## InMnVF6 (P312), neutral O interstitial, 27-atom cell
PBEsol+DMFT results
largest paramagnetic-state d-shell local moment at long times: 4.911 μB
maximum instantaneous local moment of a d shell: 4.920 μB

## ZnRu2O6 (P4_2/mnm), Ir dopant on a Ru site (Ir_Ru), substituted fraction x = 1/8
PBEsol+DMFT results
largest paramagnetic-state d-shell local moment at long times: 0.660 μB
maximum instantaneous local moment of a d shell: 1.798 μB

## Cs2MnBr6 (Fm-3m), (111) surface, 12.2 Å film
PBEsol+DMFT results
largest paramagnetic-state d-shell local moment at long times: 3.442 μB
maximum instantaneous local moment of a d shell: 3.643 μB

## CuAl8, (100) film, about 8 Å thick ({110} on the underlying cubic axes), with Co for the outermost Al
PBEsol+DMFT results
largest paramagnetic-state d-shell local moment at long times: 0.592 μB
maximum instantaneous local moment of a d shell: 1.476 μB
quasiparticle mass enhancement 1/Z: 1.959

## MnFe2CoNi2 (P4mm)
PBEsol+DMFT results
largest paramagnetic-state d-shell local moment at long times: 2.015 μB
maximum instantaneous local moment of a d shell: 2.478 μB

## FeAgO4 (I41/a)
PBEsol+DMFT results
largest paramagnetic-state d-shell local moment at long times: 0.461 μB
maximum instantaneous local moment of a d shell: 1.836 μB
quasiparticle mass enhancement 1/Z: 1.312

## RbLiRhF6 (P312), (11-20) surface, 10.5 Å film
PBEsol+DMFT results
largest paramagnetic-state d-shell local moment at long times: 0.901 μB
maximum instantaneous local moment of a d shell: 1.345 μB

## tetragonal WO3 (P4/ncc), Rh substituting for W, 12.5% Rh
PBEsol+DMFT results
largest paramagnetic-state d-shell local moment at long times: 1.315 μB
maximum instantaneous local moment of a d shell: 1.902 μB

## GaFe (R-3m), Mg dopant on a Fe site (Mg_Fe) (site 1 of 3), substituted fraction x = 1/13
PBEsol+DMFT results
largest paramagnetic-state d-shell local moment at long times: 1.448 μB
maximum instantaneous local moment of a d shell: 2.130 μB

## Ta4SrO11 (P6_322), Cu dopant on a Ta site (Cu_Ta) (site 1 of 2), substituted fraction x = 1/8
PBEsol+DMFT results
largest paramagnetic-state d-shell local moment at long times: 0.014 μB
maximum instantaneous local moment of a d shell: 0.973 μB

## PdCo3Fe2 (P3m1)
PBEsol+DMFT results
largest paramagnetic-state d-shell local moment at long times: 2.088 μB
maximum instantaneous local moment of a d shell: 2.528 μB

## intermetallic FeSn2 (I4/mcm), Re at the Sn position, 1 in 16
PBEsol+DMFT results
remark: not the ground state
largest paramagnetic-state d-shell local moment at long times: 1.216 μB
maximum instantaneous local moment of a d shell: 2.012 μB